First-principles data

compound	system	method	remark	isotropic hyperfine coupling constant A_iso of the 57Fe nucleus with the most spin density, charge state 0 [MHz]
Fe_Ga with added H near the a-SiO2/a-InGaZnO4 interface	2.6 Å from interface 1 on the amorphous InGaZnO4 side	HSE06	one site in one model; this method missed its lab check	-18.0